Compound; Symmetry; Case; Theory; Remark; Result
Hf5Zr2N2; C2/m; (010) surface, 8.8 Å film; MS-PBEl; doubtful: it includes the strain energy of another functional's geometry; surface energy γ 1.6 J/m²
Mg₃Sc₃Pd₂Au; P-62m; (10-10) slab, d_slab = 18.7 Å; HSE06; doubtful: it includes the strain energy of another functional's geometry; surface energy γ 1.2 J/m²
alpha-K₃NiO₂; -; Ag replacing Ni, 1 out of 4; AM05; -; "net spin magnetization integrated over the cell 3 Bohr magnetons; maximum atom-resolved spin moment 0.753 Bohr magnetons"
Hg₁₃Bi₂Se₉Te₆; P1; two widely spaced dopants; LDA; -; theoretical gap between the highest occupied and lowest unoccupied levels 0.000 eV
W₃P; C2; S replacing P, 1 out of 8; r2SCAN; -; density of states within about 0.4 eV of the Fermi energy 0.575 states/eV per atom
KBS₂; R-3c; Cs replacing K, 1 out of 6; HSE06; -; "cell parameter a 15.83 Å; unit-cell parameter c 8.887 Å; average distance from the dopant site to its 9 nearest neighbors 3.601 Å; relative change in volume per atom 4.204 %"
InGaAl₃P₅; P1; Cd replacing Al (site 2 of 3), 1 out of 12; HSE06; -; "theoretical width of the largest electronic gap close to EF 2.057 eV; theoretical gap between the highest occupied and lowest unoccupied levels 0.000 eV"
Hf₃TiNb₂CoSb₂; Amm2; -; PBEsol; -; average volume per atom 19 Å^3/atom